DFT results

formula & space group & case & theory & remark & result \\
\hline
dissociative electron ionisation of isolated Ir(C₂H₄)(CO) (products: Ir(CO), C₂H₄⁺, 2 e⁻) & - & - & CCSD(T)//ωB97X-D3(BJ) & not checked against measurements & thermochemical onset at 0 K 12.05 eV \\
hydrogen-terminated Si(001) 2×1 surface & - & loss peak (mostly the Ge-H stretch of GeH bonded to three Si) in the infrared difference spectrum (after less before, reacting groups only, field normal to the surface, 20 cm-1 line width) of the step BH3(g) + H* → BH2* + H2(g) (at a surface Ge atom next to Si), in-plane cell area of 2.4 nm² & r²SCAN+rVV10 & the product may have lower forms & harmonic frequency 2071 cm^-1 \\
OH-terminated amorphous SiO₂ (4.1 OH nm⁻²) & - & reaction MoF6 → MoF5* + F* at a full inhibitor layer of bis(dimethylamino)dimethylsilane (bound by SiMe2(NMe2)2 + H* → SiC4H12N* + C2H7N; 2.1 per nm²), less one molecule per cell,, 1.45 nm² surface unit cell, gas-phase pressure of 10 Pa & transition-state theory on optB88-vdW//r²SCAN+rVV10 & not checked against measurements; a product has no bond to the surface, and might desorb; its electronic state is in doubt; one patch of a glass that a learned potential made; the product can fall back, so it assumes a further step that takes 1 s; the reference layer relaxed to a lower form; the slab has a lower form; with estimated vibrations & log10 of the net turnover frequency in s⁻¹ at 250 °C, neglecting competing reactions -10.7; log10 of the net turnover frequency in s⁻¹ at 400 °C, neglecting competing reactions -8.2; log10 of the net turnover frequency in s⁻¹ at 550 °C, neglecting competing reactions -7.1 \\
bond scission of adsorbed MoOCl₂ that gives MoCl₂* and O* on molybdenum (111) & - & - & harmonic transition-state theory on optB88-vdW//rev-vdW-DF2 & the same calculation in rev-vdW-DF2 missed its lab check on barriers & log10 of the forward rate constant in s⁻¹ at 200 °C 6.8; log10 of the forward rate constant in s⁻¹ at 300 °C 8.0; log10 of the forward rate constant in s⁻¹ at 400 °C 8.8; log10 of the site-normalized backward rate constant in s⁻¹ at unit coverages, 300 °C 7.8 \\
dissociative electron attachment to gas-phase CH₂Br₂ yielding CH₂Br⁻ + Br & - & - & r²SCAN-D4//ωB97X-D3(BJ) & not checked against measurements & thermochemical onset at 0 K 1.92 eV \\
reaction Ru(CH2CHCHCH2)(PhEt)* → Ru(cyclo[C(CHCH3)CHCHCHCHCH])(CH2CHCHCH2)* + H* on Ru(0001) & - & PhEt: ethylbenzene & optB88-vdW//rev-vdW-DF2 & the same calculation in rev-vdW-DF2 missed its lab check & transition-state energy relative to the adsorbed reactant 0.52 eV; transition-state level on the energy profile, with the gas-phase reactant as zero -2.74 eV \\
RuAl (ruthenium aluminide) & Pm3̄m & free-standing 0.78 nm thick (111) film, 9-atomic-layer slab, Al termination on both surfaces, ordered F overlayer adsorbed on the upper one at a coverage of 6.5 atoms/nm² & RPBE on rescaled r²SCAN geometries & not checked against measurements & [E(slab + n F) − E(slab) − (n/2) E(F₂)]/n without ZPE -3.85 eV \\
gas-phase negative ion formation via e⁻ + MoF₃Cl₂ → MoF₃Cl + Cl⁻ & - & - & B2GP-PLYP-D3(BJ)//ωB97X-D3(BJ) & not checked against measurements & thermochemical onset at 0 K -1.00 eV \\
an isolated pair of neutral Zr and Tl atoms & - & lowest electronic state found, classical scattering by the repulsive part of the potential, by centre-of-mass energy & scalar-relativistic MP2 & not checked against measurements; less sure, as one determinant describes the pair poorly & diffusion cross section at 100 eV 5.63 Å² \\
Cu(111) (clean surface) & - & full inhibitor layer of 1-hexyne (bound by BuCCH → C6H9* + ½ H2), supercell area 1.48 nm², surface density 6.1 molecules per nm² & rev-vdW-DF2//r²SCAN+rVV10 & r2SCAN+rVV10 missed its lab check on layers' densities and losses & average reaction energy per molecule -0.89 eV; re-adsorption reaction energy of the least strongly bound molecule -1.25 eV \\
polar orthorhombic (Pca21) Hf0.5Zr0.5O2 with Sr on 6.25% of the cation sites and compensating vacancies on 3.12% of the O sites & - & (001) film at -2% biaxial strain, one quasi-random Hf15Zr15Sr2O62 cell, single domain, axis 1 the long one and 3 along the polarization as counted from fluorite & r2SCAN meta-GGA & not checked against measurements; functionals disagree widely & piezoelectric strain coefficient d33,f of a clamped thin film, normal to the film plane -2.15 pm/V \\
amorphous Si-O-C network in which 9% of the atoms are C and none are H (model stoichiometry Si₄₂C₁₀O₆₄) & - & reaction Si-O + H2 → Si-H + H-O of one molecule with one Si-O bond, single 1.67 Å bond picked for low TS energy, attacked Si 4-fold coordinated by O, leaving O 2-fold coordinated by Si, bond angle at that O 158° & PBE0-D3(BJ) on r²SCAN+rVV10 geometries & barely checked against measurements; the glass is a bond-switching model; probably about 0.2 eV too low, to judge by coupled cluster on molecules & transition state energy ETS (referenced to the free gas and pristine glass) 1.43 eV; reaction barrier measured from the molecule's most stable state beside the bond 1.56 eV \\
β-Si₃N₄(0001) covered with NH₂ (6.0 nm⁻²) and NH (6.0 nm⁻²) & - & band of the C-H stretch of CH3 bonded to N (the highest in wavenumber of 3 such; one mode per cell) at the reacting site after the step N-H* + SiMe2(NMe2)2 → N-SiMe(NMe2)2* + CH4, in-plane cell area of 1.5 nm² & GGA-PBEsol & such values missed their lab check in r2SCAN+rVV10; the product may have lower forms & harmonic frequency 3036 cm^-1 \\
am-InGaZnO₄ & - & O vacancy holding one H (charge 0; as H on metal; the missing O was bonded to 2 Ga and 1 Zn; nearest metals Zn at 1.8 Å, Ga at 1.9 Å, Ga at 1.9 Å, Zn at 3.2 Å and In at 3.3 Å) & HSE06 hybrid DFT & not checked against measurements; a learned potential made the glass; it may ionize in a larger cell & energy relative to the average of the two neighboring charge states (positive if this form is never stable) 0.76 eV \\
an isolated pair of neutral Al and Re atoms & - & lowest electronic state found, relative to the separate atoms & scalar-relativistic r²SCAN & not checked against measurements & two-body interaction energy at 0.25 Å separation 9171.2 eV; two-body interaction energy at 0.3 Å separation 5831.1 eV; two-body interaction energy at 0.35 Å separation 3901.9 eV; two-body interaction energy at 0.4 Å separation 2716.6 eV; two-body interaction energy at 0.45 Å separation 1939.4 eV; two-body interaction energy at 0.5 Å separation 1402.6 eV \\
diffusion of the Al vacancy along the Σ5 (310)[001] symmetric tilt grain boundary in L12 Al3Sc & - & - & RPBE & not checked against measurements & segregation energy relative to the same defect in bulk Al₃Sc (negative = favourable) -0.93 eV \\